Relaxed structures from a DFT study of these cases:
- a Si dangling bond (backed by three N) with added F near the interface of Si3N4 on GaN(1-100)
- a Si dangling bond (backed by three N) near the interface of Si3N4 on GaN(1-100)

They can include metastable forms and reference structures, such as a clean host or a free molecule. Learned potentials proposed many of the starting structures, and made any amorphous part.

A periodic cell (FGa80H17N150Si50), relaxed in r2SCAN:
298
Lattice="12.7344 0 0 0 10.3688 0 -0.7444 -0.0573 24.4299" pbc="T T T"
H 7.714 9.915 0.001
Ga 4.685 2.424 0.458
Ga 10.945 2.446 0.528
Ga 7.789 2.594 0.456
N 4.559 4.468 0.535
N 1.427 9.609 0.621
Ga 1.468 2.531 0.666
N 1.293 4.575 0.705
N 7.694 4.608 0.706
N 10.846 9.694 0.696
N 10.83 4.462 0.756
Ga 1.277 7.689 0.915
Ga 10.837 7.729 0.936
Ga 4.555 7.751 0.94
N 4.739 9.691 0.865
Ga 7.715 7.716 0.97
N 7.771 9.655 0.986
N 9.343 1.952 1.545
Ga 12.542 10.337 1.524
N 3.096 1.931 1.606
N 12.544 1.922 1.561
N 6.256 1.992 1.585
Ga 2.952 5.135 1.583
Ga 3.032 10.34 1.644
Ga 9.358 0.015 1.741
Ga 6.105 5.127 1.693
Ga 9.28 5.138 1.746
Ga 12.443 5.145 1.701
Ga 6.223 0.057 1.803
N 2.913 7.086 1.757
N 6.106 7.063 1.844
N 9.284 7.077 1.882
N 12.415 7.103 1.855
Ga 12.52 2.542 3.439
Ga 9.339 2.558 3.447
N 2.968 4.514 3.447
N 12.525 9.72 3.426
Ga 3.022 2.561 3.451
Ga 6.181 2.572 3.46
N 6.126 4.51 3.517
N 12.489 4.493 3.52
N 2.975 9.699 3.479
N 9.304 4.497 3.554
Ga 2.935 7.736 3.573
Ga 6.128 7.752 3.625
Ga 12.477 7.762 3.625
N 6.167 9.714 3.594
N 9.355 9.715 3.557
Ga 9.311 7.753 3.652
N 1.398 1.933 4.373
N 4.591 1.931 4.415
N 7.761 1.933 4.415
N 10.935 1.927 4.396
Ga 1.369 5.141 4.408
Ga 4.532 5.156 4.434
Ga 1.374 10.349 4.385
Ga 4.55 10.35 4.446
Ga 10.962 10.348 4.428
Ga 10.908 5.143 4.466
Ga 7.715 5.155 4.466
N 1.351 7.098 4.485
N 4.521 7.108 4.497
N 7.711 7.105 4.532
N 10.901 7.098 4.537
Ga 7.763 10.355 4.476
Ga 1.382 2.559 6.238
N 1.369 9.701 6.232
Ga 4.569 2.571 6.264
Ga 7.746 2.567 6.272
Ga 10.931 2.554 6.261
N 1.376 4.511 6.258
N 4.547 4.521 6.274
N 7.719 4.513 6.295
N 10.908 4.503 6.299
Ga 1.36 7.742 6.306
Ga 7.717 7.749 6.345
Ga 10.903 7.739 6.347
Ga 4.536 7.753 6.32
N 4.539 9.708 6.273
N 7.749 9.703 6.289
N 10.948 9.697 6.267
Ga 6.144 -0.014 7.167
N -0.202 1.917 7.191
N 2.969 1.933 7.186
N 6.153 1.94 7.211
N 9.342 1.922 7.197
Ga -0.219 5.134 7.198
Ga 9.309 5.141 7.227
Ga 2.959 5.154 7.206
Ga 6.132 5.16 7.223
N 2.946 7.107 7.223
N 6.121 7.113 7.244
N 9.303 7.093 7.247
N 12.507 7.089 7.22
Ga -0.199 10.332 7.193
Ga 2.944 10.347 7.179
Ga 9.351 10.337 7.178
Ga 2.973 2.581 9.034
N -0.217 4.483 9.034
Ga -0.246 7.723 9.042
Ga 2.946 7.754 9.046
N -0.192 9.679 9.031
N 2.95 9.71 9.011
N 6.144 9.723 8.977
N 9.338 9.678 8.988
Ga -0.2 2.532 9.052
Ga 6.155 2.591 9.066
Ga 9.339 2.55 9.052
N 2.975 4.529 9.052
N 6.137 4.534 9.06
N 9.288 4.498 9.065
Ga 9.28 7.725 9.076
Ga 6.124 7.768 9.073
Ga 4.558 0.031 9.87
Ga 7.748 -0.019 9.874
Ga 10.905 5.091 9.949
N 10.887 7.044 9.934
N 1.346 7.089 9.943
Ga 10.926 10.286 9.919
N 1.409 1.906 9.994
N 7.753 1.943 9.996
N 10.94 1.872 9.974
N 4.546 1.989 10.007
Ga 1.37 5.129 9.963
Ga 4.567 5.174 10.012
Ga 7.702 5.154 10.038
N 4.527 7.126 9.98
N 7.687 7.104 10.03
Ga 1.388 10.321 9.996
N 7.747 9.686 11.642
N 4.603 9.777 11.641
Ga 1.292 7.732 11.747
N 10.93 9.585 11.704
Ga 1.445 2.519 11.839
Ga 10.963 2.45 11.832
N 10.893 4.393 11.754
N 1.395 4.464 11.785
Ga 10.832 7.643 11.751
Ga 4.484 7.82 11.783
Ga 7.785 2.594 11.857
Ga 4.551 2.67 11.87
N 7.651 4.545 11.899
N 4.595 4.616 11.878
Ga 7.635 7.761 11.883
N 1.419 9.689 11.857
Ga 6.211 0.05 12.545
N 6.16 1.972 12.646
N -0.306 6.956 12.625
Ga 9.338 10.142 12.639
Ga -0.244 4.955 12.711
N 9.264 6.937 12.741
N 2.849 7.099 12.702
N 9.365 1.736 12.8
N -0.11 1.848 12.759
Ga 9.324 4.953 12.779
Ga 2.931 5.165 12.764
Ga -0.239 10.243 12.762
Ga 3.127 10.331 12.768
N 6 7.368 12.926
N 3.02 1.923 12.977
Ga 6.109 5.298 13.026
H 6.152 2.15 13.653
N 3.833 9.17 14.145
Si 2.667 7.981 14.227
N 8.911 9.184 14.225
H 11.954 9.9 14.152
Si -0.296 7.419 14.29
N 9.283 3.902 14.38
N -0.323 4.041 14.356
N 3.147 4.34 14.414
Si 9.279 7.536 14.399
Si 5.446 8.568 14.375
N 6.348 9.994 14.375
Si 9.553 2.204 14.518
Si -0.123 2.379 14.47
Si 2.894 2.652 14.649
N 1.053 8.454 14.61
N 10.874 7.512 14.934
N 6.013 4.956 14.97
N 11.14 1.785 15.136
Si 7.84 10.059 15.21
N 1.386 2.136 15.403
N 0.283 6.291 15.413
Si 4.461 4.407 15.515
N 8.399 6.358 15.498
H 11.139 0.87 15.572
N 8.541 1.251 15.635
N 2.872 7.141 15.684
N 5.561 7.539 15.719
N 4.26 2.642 15.8
Si 9.181 4.702 15.868
Si -0.363 4.832 15.851
H 10.922 7.357 15.936
Si 6.711 6.264 16.005
Si 1.274 7.441 16.092
H 7.334 3.519 16.438
H 7.94 8.128 16.381
N 10.775 4.874 16.52
N 7.656 9.075 16.596
Si 4.197 7.112 16.68
N 2.266 0.112 16.901
N 8.248 3.581 16.888
N 4.263 5.362 16.975
H 1.587 4.885 17.106
Si 1.62 1.751 17.151
N 0.645 4.528 17.235
Si 8.654 1.907 17.307
Si 4.422 2.241 17.467
N 0.827 8.002 17.581
F 9.906 9.839 17.637
N 6.603 6.243 17.879
Si 1.103 9.702 17.863
N 4.79 0.608 18.024
Si 8.409 9.49 18.013
N 12.155 9.968 17.983
N 2.852 2.529 18.142
Si 10.872 5.372 18.13
N 3.86 8.091 18.07
Si 3.468 9.835 18.102
N 5.623 3.286 18.233
Si 5.367 5.082 18.244
N 7.705 0.69 18.312
N 0.241 2.03 18.275
N 10.104 2.139 18.285
N 10.909 7.069 18.304
Si 12.11 8.232 18.475
Si 11.523 1.051 18.705
Si 0.377 3.725 18.726
H 2.348 6.2 18.865
Si 6.177 0.282 19.041
N 9.338 5.155 18.975
N 8.431 8.069 18.95
N 11.585 4.251 19.247
Si 6.819 7.497 19.268
N 2.139 9.842 19.252
Si 9.974 3.541 19.413
Si 9.536 6.862 19.387
Si 3.432 7.008 19.413
N 6.022 9.013 19.444
N 4.778 5.86 19.705
Si 5.8 2.78 19.906
Si 2.764 2.897 19.861
N 1.577 4.185 19.919
H 7.517 4.359 19.89
N -0.127 8.354 20.093
H 5.414 8.961 20.26
N 11.05 0.454 20.361
N 6.006 1.184 20.518
N 4.319 3.281 20.5
Si 1.503 8.931 20.526
N 6.97 3.842 20.583
N 2.837 7.83 20.823
N 9.463 2.844 20.935
N 2.118 1.823 21.003
H 12.08 3.365 20.962
N 9.979 6.909 21.006
N 6.882 7.223 21.004
Si 4.784 4.809 21.117
H 10.703 6.21 21.2
Si 11.885 9.506 21.169
H 7.051 6.269 21.289
H 2.764 1.131 21.357
N -0.628 2.537 21.546
Si 1.752 4.989 21.47
Si 10.628 1.711 21.551
N 0.706 9.794 21.806
Si 8.034 3.24 21.878
N 3.354 5.22 21.883
Si 0.962 2.325 22.155
Si 5.888 1.018 22.304
N 1.162 6.397 22.366
Si 9.791 7.836 22.393
Si 6.943 8.267 22.445
H 11.562 3.9 22.478
Si 2.628 7.45 22.511
N 10.991 9.064 22.541
N 8.519 9.039 22.644
N 1.216 3.923 22.666
N 5.583 4.847 22.692
N 5.742 9.588 22.669
N 7.124 2.108 22.908
N 8.449 4.612 22.858
N 11.451 4.847 22.864
N 2.69 9.183 23.116
N 10.146 1.328 23.195
N 4.433 1.258 23.312
Si 0.329 5.2 23.433
Si 4.075 5.291 23.438
Si 9.84 10.028 23.388
Si 1.216 10.082 23.387
Si 6.994 5.336 23.529
Si 4.186 9.924 23.538
N 1.021 1.392 23.567
Si 9.954 5.162 23.583
N 9.897 6.826 23.736
N 3.751 6.925 23.69
N 6.899 7.034 23.653
H 0.012 6.805 24.098

A periodic cell (FGa80H17N150Si50), relaxed in r2SCAN:
298
Lattice="12.7344 0 0 0 10.3688 0 -0.7444 -0.0573 24.4299" pbc="T T T"
H 7.704 9.936 0.034
Ga 4.686 2.457 0.456
Ga 10.956 2.451 0.54
Ga 7.794 2.613 0.452
N 4.572 4.496 0.502
N 1.437 9.626 0.627
Ga 1.476 2.538 0.668
N 1.317 4.587 0.698
N 7.714 4.627 0.691
N 10.854 9.694 0.706
N 10.849 4.465 0.754
Ga 1.294 7.705 0.917
Ga 4.574 7.767 0.927
N 4.748 9.716 0.881
Ga 7.729 7.728 1.014
Ga 10.849 7.734 0.953
N 7.781 9.667 1.016
N 9.348 1.962 1.545
Ga 12.552 10.345 1.532
N 3.105 1.948 1.606
N 12.557 1.93 1.567
N 6.261 2.011 1.579
Ga 2.974 5.149 1.575
Ga 6.121 5.142 1.675
Ga 9.296 5.143 1.743
Ga 12.464 5.15 1.694
N 2.935 7.101 1.749
Ga 3.041 10.357 1.654
Ga 9.371 0.027 1.754
Ga 6.232 0.077 1.821
N 6.108 7.076 1.853
N 9.301 7.081 1.903
N 12.437 7.109 1.853
Ga 12.533 2.55 3.443
Ga 9.348 2.565 3.449
N 2.985 4.525 3.439
N 12.537 9.725 3.431
Ga 3.033 2.572 3.452
Ga 6.191 2.585 3.458
N 6.138 4.522 3.503
N 12.505 4.5 3.515
N 2.986 9.709 3.483
N 9.316 4.502 3.551
Ga 2.952 7.745 3.57
Ga 6.135 7.762 3.634
Ga 12.493 7.767 3.627
N 6.175 9.723 3.606
N 9.368 9.723 3.568
Ga 9.325 7.761 3.668
N 1.411 1.939 4.373
N 4.602 1.94 4.412
N 7.769 1.94 4.413
N 10.946 1.932 4.394
Ga 1.385 5.148 4.404
Ga 4.547 5.164 4.43
Ga 1.387 10.355 4.391
Ga 10.975 10.353 4.435
Ga 4.56 -0.01 4.454
Ga 7.774 -0.007 4.484
Ga 10.922 5.148 4.462
Ga 7.725 5.162 4.461
N 1.369 7.105 4.483
N 4.53 7.115 4.502
N 7.72 7.112 4.535
N 10.919 7.102 4.54
Ga 1.396 2.562 6.238
N 1.386 9.705 6.236
Ga 4.581 2.575 6.264
Ga 7.755 2.57 6.271
Ga 10.941 2.556 6.26
N 1.391 4.514 6.25
N 4.559 4.525 6.268
N 7.727 4.517 6.289
N 10.919 4.505 6.294
Ga 1.376 7.745 6.306
Ga 4.547 7.758 6.325
Ga 7.727 7.753 6.35
N 4.551 9.713 6.279
N 7.759 9.706 6.295
N 10.959 9.7 6.273
Ga 10.918 7.742 6.351
Ga 6.155 -0.012 7.175
N -0.19 1.917 7.182
N 2.983 1.935 7.186
N 6.163 1.942 7.211
N 9.351 1.922 7.192
Ga -0.206 5.135 7.189
Ga 9.318 5.142 7.221
Ga 2.973 5.157 7.202
Ga 6.143 5.162 7.221
N -0.211 7.09 7.217
N 2.959 7.11 7.227
N 6.131 7.115 7.247
N 9.314 7.094 7.244
Ga -0.185 10.333 7.194
Ga 2.96 10.349 7.19
Ga 9.36 10.338 7.184
Ga -0.189 2.529 9.042
Ga 9.345 2.546 9.048
Ga 2.989 2.58 9.034
N -0.205 4.48 9.02
N 2.988 4.528 9.045
Ga -0.23 7.721 9.04
N -0.176 9.676 9.029
N 2.973 9.71 9.024
N 6.155 9.721 8.983
N 9.344 9.675 8.993
Ga 6.165 2.59 9.068
N 6.144 4.532 9.055
N 9.293 4.494 9.056
Ga 9.289 7.722 9.075
Ga 2.963 7.755 9.052
Ga 6.134 7.767 9.078
Ga 4.581 0.027 9.895
Ga 7.754 -0.024 9.889
Ga 1.379 5.128 9.95
Ga 10.915 5.086 9.933
N 10.901 7.038 9.919
N 1.362 7.087 9.944
Ga 10.938 10.279 9.914
N 1.42 1.901 9.979
N 7.761 1.938 9.996
N 10.95 1.864 9.955
N 4.559 1.986 10.012
Ga 7.71 5.149 10.034
Ga 4.575 5.173 10.01
N 4.539 7.126 9.994
N 7.696 7.1 10.03
Ga 1.403 10.317 9.997
N 10.901 4.38 11.729
Ga 10.849 7.63 11.737
N 10.948 9.571 11.694
N 7.75 9.68 11.657
N 4.641 9.78 11.672
Ga 10.969 2.438 11.811
Ga 1.452 2.516 11.819
N 1.4 4.46 11.766
Ga 1.31 7.728 11.75
Ga 4.503 7.822 11.801
Ga 7.792 2.577 11.86
Ga 4.566 2.659 11.875
N 7.648 4.53 11.889
N 4.595 4.607 11.871
Ga 7.645 7.754 11.886
N 1.437 9.685 11.858
Ga 6.249 0.037 12.629
N -0.29 6.94 12.61
Ga 9.355 10.121 12.636
N -0.104 1.841 12.731
N 6.171 1.961 12.677
Ga -0.241 4.943 12.69
Ga 2.928 5.171 12.743
N 9.281 6.912 12.707
N 2.864 7.108 12.724
N 9.382 1.713 12.776
Ga 9.332 4.932 12.754
Ga -0.228 10.234 12.755
Ga 3.144 10.328 12.769
N 6.015 7.36 12.942
N 3.018 1.919 12.959
Ga 6.105 5.29 13.009
H 6.172 2.178 13.676
H 11.969 9.9 14.147
N 8.947 9.139 14.202
N 3.852 9.181 14.167
N 9.291 3.87 14.34
N -0.339 4.032 14.332
Si -0.284 7.377 14.279
Si 2.671 7.998 14.251
Si -0.128 2.372 14.437
N 3.099 4.342 14.391
Si 9.293 7.491 14.367
Si 5.465 8.566 14.416
Si 9.572 2.176 14.494
N 6.419 9.949 14.477
Si 2.863 2.651 14.616
N 1.042 8.435 14.612
N 5.963 4.955 14.941
N 10.884 7.439 14.916
N 11.156 1.772 15.114
Si 7.956 9.988 15.289
N 1.367 2.125 15.37
N 0.308 6.251 15.404
N 8.399 6.312 15.438
Si 4.411 4.408 15.484
H 11.157 0.868 15.571
N 8.597 1.215 15.606
N 2.865 7.2 15.734
N 4.222 2.636 15.76
Si 9.168 4.663 15.828
Si -0.379 4.805 15.84
N 5.576 7.538 15.76
H 10.922 7.273 15.916
Si 6.722 6.236 15.959
Si 1.245 7.433 16.106
H 7.316 3.493 16.357
N 10.756 4.834 16.507
H 8.35 8.072 16.526
Si 4.202 7.097 16.703
N 8.039 9.019 16.702
N 8.222 3.555 16.825
N 2.126 0.064 16.869
N 4.157 5.326 16.969
Si 1.547 1.724 17.114
H 1.565 4.827 17.101
N 0.62 4.474 17.225
Si 8.586 1.872 17.266
Si 4.339 2.22 17.413
N 0.714 7.976 17.582
N 6.573 6.095 17.742
Si 0.931 9.689 17.838
N 11.943 9.904 17.928
N 4.64 0.577 17.965
N 7.532 0.784 18.15
N 2.783 2.511 18.106
Si 5.344 4.991 18.137
Si 10.819 5.277 18.132
N 3.88 8.103 18.109
Si 3.325 9.816 18.069
N 0.181 1.963 18.244
N 5.576 3.225 18.175
N 10.035 2.063 18.28
N 10.835 6.962 18.365
Si 8.084 9.313 18.358
Si 11.984 8.174 18.49
Si 11.43 1.006 18.706
Si 0.346 3.665 18.712
Si 6.068 0.378 18.892
F 9.549 9.723 18.896
N 9.291 4.999 18.99
H 2.503 6.086 18.966
N 8.245 7.675 19.041
N 11.555 4.159 19.24
N 6.365 9.086 19.158
N 2.008 9.824 19.211
Si 6.622 7.189 19.298
Si 9.945 3.436 19.412
Si 9.469 6.675 19.462
Si 3.487 7.046 19.452
N 5.004 5.967 19.659
Si 2.737 2.899 19.827
Si 5.781 2.756 19.859
N 1.548 4.172 19.905
H 7.487 4.357 19.886
N -0.19 8.362 20.088
H 6.496 9.113 20.172
N 11.154 0.534 20.427
N 4.307 3.34 20.409
N 5.931 1.158 20.475
Si 1.45 8.905 20.508
N 6.924 3.839 20.571
N 2.843 7.88 20.817
N 2.105 1.828 20.979
N 9.444 2.796 20.955
H 12.087 3.377 20.959
Si 4.898 4.793 21.092
N 9.97 6.82 21.06
N 6.604 7.372 21.1
Si 11.88 9.525 21.185
H 2.695 1.065 21.28
H 10.741 6.18 21.276
Si 1.805 5.008 21.442
H 5.775 6.933 21.484
Si 10.661 1.739 21.602
N -0.626 2.622 21.638
N 3.43 5.274 21.783
N 0.712 9.748 21.824
Si 8.027 3.246 21.877
Si 0.986 2.36 22.164
Si 5.855 1.046 22.303
N 1.214 6.411 22.352
Si 9.79 7.817 22.399
H 11.615 3.936 22.489
Si 2.641 7.505 22.511
Si 6.942 8.333 22.53
N 10.983 9.054 22.54
N 8.527 9.045 22.637
N 1.306 3.953 22.669
N 5.614 4.875 22.686
N 5.758 9.657 22.755
N 7.104 2.125 22.89
N 8.473 4.613 22.851
N 11.496 4.89 22.881
N 2.708 9.212 23.134
N 10.167 1.325 23.228
N 4.398 1.31 23.303
Si 0.378 5.221 23.428
Si 4.088 5.316 23.393
Si 9.853 10.025 23.4
Si 1.225 10.094 23.391
Si 7.033 5.376 23.512
N 1.029 1.404 23.56
Si 9.981 5.171 23.583
Si 4.187 9.976 23.568
N 3.775 6.948 23.663
N 6.901 7.066 23.697
N 9.884 6.831 23.761
H 0.058 6.832 24.084

A periodic cell (FGa80H17N150Si50), relaxed in HSE06:
298
Lattice="12.7344 0 0 0 10.3688 0 -0.7444 -0.0573 24.4299" pbc="T T T"
Ga 4.688 2.423 0.457
Ga 10.944 2.443 0.526
Ga 7.79 2.597 0.455
N 4.563 4.47 0.529
N 1.432 9.611 0.618
Ga 1.47 2.531 0.662
N 10.832 4.462 0.749
N 1.298 4.579 0.698
N 7.697 4.612 0.701
N 10.849 9.695 0.692
Ga 1.282 7.689 0.911
Ga 10.839 7.729 0.928
Ga 4.557 7.752 0.934
N 4.738 9.693 0.858
Ga 7.717 7.714 0.966
N 7.772 9.653 0.982
N 9.342 1.952 1.543
Ga 12.544 10.338 1.52
N 3.098 1.933 1.602
N 12.546 1.923 1.555
N 6.258 1.993 1.581
Ga 2.956 5.137 1.578
Ga 3.034 10.342 1.639
Ga 9.358 0.014 1.735
Ga 6.107 5.129 1.687
Ga 9.283 5.14 1.739
Ga 12.446 5.147 1.692
Ga 6.224 0.056 1.796
N 2.917 7.088 1.754
N 6.107 7.065 1.84
N 12.418 7.105 1.847
N 9.287 7.079 1.877
Ga 12.521 2.543 3.435
Ga 3.022 2.561 3.448
Ga 9.339 2.558 3.445
N 2.97 4.515 3.442
N 12.526 9.721 3.422
Ga 6.181 2.573 3.457
N 6.128 4.512 3.511
N 9.306 4.498 3.547
N 12.491 4.495 3.512
N 2.976 9.701 3.474
Ga 2.937 7.736 3.57
Ga 6.13 7.752 3.622
Ga 9.312 7.753 3.647
Ga 12.478 7.761 3.619
N 6.166 9.716 3.588
N 9.356 9.717 3.552
N 1.398 1.934 4.369
N 4.591 1.933 4.411
N 7.761 1.934 4.412
N 10.936 1.928 4.392
Ga 1.369 5.141 4.404
Ga 4.534 5.155 4.431
Ga 1.375 10.349 4.381
Ga 10.962 10.348 4.423
Ga 4.551 10.35 4.442
Ga 10.91 5.143 4.461
Ga 7.716 5.154 4.463
N 1.352 7.1 4.481
N 4.523 7.109 4.494
N 7.713 7.106 4.528
N 10.902 7.099 4.532
Ga 7.763 10.355 4.472
Ga 1.381 2.559 6.236
N 1.369 9.702 6.228
Ga 4.568 2.57 6.262
Ga 7.747 2.566 6.27
Ga 10.931 2.553 6.258
N 1.375 4.512 6.254
N 4.547 4.522 6.272
N 7.72 4.514 6.292
N 10.908 4.503 6.296
Ga 1.358 7.741 6.303
Ga 7.718 7.748 6.343
Ga 10.903 7.739 6.344
Ga 4.536 7.752 6.319
N 4.54 9.709 6.27
N 7.749 9.704 6.285
N 10.948 9.698 6.263
Ga 6.144 -0.015 7.165
N -0.202 1.917 7.188
N 2.968 1.933 7.184
N 6.153 1.94 7.208
N 9.342 1.922 7.194
Ga -0.22 5.133 7.197
Ga 9.309 5.14 7.226
Ga 2.959 5.153 7.204
Ga 6.133 5.159 7.222
N 2.945 7.107 7.22
N 6.122 7.113 7.243
N 9.304 7.094 7.246
N 12.506 7.09 7.22
Ga -0.2 10.331 7.19
Ga 2.944 10.346 7.175
Ga 9.351 10.336 7.174
Ga 2.972 2.58 9.033
N -0.218 4.484 9.033
Ga -0.251 7.722 9.044
Ga 2.942 7.752 9.043
N -0.193 9.679 9.027
N 2.948 9.709 9.006
N 6.144 9.723 8.975
N 9.338 9.678 8.984
Ga -0.2 2.531 9.051
Ga 9.34 2.55 9.05
Ga 6.155 2.589 9.065
N 2.974 4.529 9.05
N 6.138 4.533 9.06
N 9.287 4.498 9.065
Ga 9.279 7.723 9.078
Ga 6.124 7.766 9.074
Ga 4.555 0.029 9.864
Ga 7.75 -0.021 9.871
N 10.884 7.045 9.941
N 1.343 7.089 9.945
Ga 10.925 10.286 9.916
N 1.409 1.905 9.994
N 7.754 1.943 9.994
N 10.94 1.873 9.973
N 4.545 1.989 10.004
Ga 1.369 5.128 9.963
Ga 10.904 5.091 9.952
Ga 4.567 5.171 10.012
Ga 7.702 5.152 10.042
N 4.524 7.123 9.977
N 7.686 7.104 10.035
Ga 1.387 10.319 9.992
N 7.75 9.682 11.638
N 4.596 9.773 11.633
N 10.931 9.584 11.699
Ga 1.446 2.518 11.841
Ga 10.962 2.454 11.833
N 10.891 4.397 11.757
N 1.394 4.462 11.786
Ga 10.823 7.641 11.765
Ga 1.284 7.73 11.751
Ga 4.469 7.817 11.776
Ga 7.787 2.592 11.856
Ga 4.552 2.666 11.87
N 7.649 4.545 11.904
N 4.598 4.613 11.878
Ga 7.64 7.76 11.891
N 1.418 9.688 11.853
Ga 6.207 0.043 12.526
N 6.161 1.964 12.638
N -0.311 6.956 12.633
Ga 9.342 10.141 12.635
Ga -0.245 4.955 12.713
N 2.841 7.091 12.699
N 9.366 1.735 12.791
N -0.109 1.849 12.759
Ga 9.321 4.957 12.79
Ga 2.933 5.158 12.762
N 9.257 6.942 12.763
Ga -0.241 10.243 12.753
Ga 3.122 10.327 12.761
N 5.987 7.365 12.921
N 3.022 1.922 12.981
Ga 6.109 5.294 13.038
H 6.154 2.132 13.644
N 3.825 9.154 14.125
H 11.958 9.88 14.147
Si 2.657 7.97 14.223
N 8.926 9.192 14.222
Si -0.308 7.42 14.298
Si 5.436 8.542 14.331
N 6.337 9.969 14.347
N 9.291 3.888 14.375
N -0.313 4.042 14.359
N 3.167 4.339 14.413
Si 9.264 7.539 14.439
Si 9.558 2.195 14.511
Si -0.119 2.38 14.468
N 1.048 8.448 14.612
Si 2.902 2.658 14.653
N 10.869 7.513 14.948
N 6.016 4.991 14.987
N 11.145 1.776 15.123
Si 7.829 10.048 15.178
N 1.392 2.142 15.404
N 0.272 6.295 15.428
H 11.146 0.857 15.548
Si 4.473 4.417 15.523
N 8.414 6.327 15.494
N 8.541 1.239 15.616
N 2.861 7.139 15.686
N 5.545 7.556 15.722
N 4.264 2.651 15.809
Si 9.177 4.687 15.862
Si -0.369 4.829 15.854
H 10.926 7.333 15.943
Si 6.748 6.31 16.022
Si 1.264 7.45 16.096
H 7.333 3.515 16.47
N 10.772 4.861 16.519
N 7.552 9.059 16.535
H 6.569 8.842 16.638
Si 4.182 7.107 16.682
N 2.249 0.115 16.916
N 8.26 3.556 16.889
N 4.258 5.367 16.985
Si 1.621 1.757 17.149
H 1.572 4.887 17.119
N 0.635 4.518 17.24
Si 8.663 1.878 17.29
F 9.848 9.717 17.361
Si 4.421 2.246 17.475
N 0.816 8.017 17.584
N 6.601 6.262 17.881
Si 8.399 9.432 17.923
Si 1.077 9.714 17.881
N 4.797 0.611 18.035
N 12.115 9.959 17.995
N 2.85 2.529 18.145
Si 10.873 5.35 18.129
N 3.857 8.099 18.071
Si 3.455 9.845 18.108
N 5.624 3.294 18.236
Si 5.371 5.092 18.244
N 7.748 0.652 18.317
N 0.246 2.014 18.278
N 10.106 2.113 18.28
N 10.92 7.044 18.318
Si 12.102 8.223 18.483
Si 11.522 1.051 18.716
Si 0.373 3.711 18.728
H 2.358 6.189 18.86
N 8.441 8.066 18.933
Si 6.208 0.286 19.044
N 9.34 5.14 18.973
N 11.577 4.223 19.244
Si 6.834 7.494 19.275
N 2.128 9.844 19.258
Si 9.965 3.521 19.405
Si 9.537 6.848 19.38
Si 3.435 7.007 19.411
N 6.039 9.011 19.415
N 4.791 5.871 19.708
Si 5.795 2.782 19.907
Si 2.758 2.9 19.862
N 1.572 4.185 19.919
H 7.512 4.356 19.894
N -0.129 8.36 20.096
H 5.366 8.946 20.174
N 11.057 0.463 20.367
N 6.018 1.188 20.516
N 4.315 3.286 20.498
Si 1.499 8.927 20.53
N 6.959 3.849 20.588
N 2.833 7.826 20.817
N 9.45 2.833 20.929
N 2.111 1.827 21.001
H 12.071 3.355 20.954
N 9.965 6.905 21.002
N 6.893 7.233 21.005
Si 4.79 4.812 21.113
H 10.678 6.202 21.204
Si 11.885 9.511 21.17
H 7.019 6.277 21.297
H 2.752 1.135 21.357
Si 1.756 4.986 21.47
Si 10.621 1.712 21.556
N -0.639 2.544 21.561
N 0.705 9.787 21.812
Si 8.026 3.239 21.878
N 3.359 5.229 21.877
Si 0.955 2.326 22.153
Si 5.891 1.018 22.306
N 1.17 6.39 22.368
Si 9.782 7.835 22.387
Si 6.944 8.273 22.446
H 11.57 3.915 22.47
Si 2.632 7.442 22.505
N 10.98 9.064 22.531
N 8.518 9.04 22.65
N 1.218 3.922 22.663
N 5.584 4.854 22.687
N 5.747 9.595 22.672
N 7.12 2.112 22.91
N 8.451 4.607 22.857
N 11.457 4.856 22.865
N 2.694 9.179 23.108
N 10.136 1.326 23.195
N 4.436 1.257 23.31
Si 0.334 5.199 23.431
Si 4.079 5.295 23.435
Si 9.838 10.025 23.386
Si 1.223 10.082 23.387
Si 6.998 5.337 23.525
Si 4.189 9.923 23.534
N 1.026 1.391 23.564
Si 9.956 5.163 23.579
N 6.899 7.035 23.647
N 9.89 6.825 23.73
N 3.753 6.926 23.686
H 0.007 6.816 24.085
H 6.967 9.851 24.427
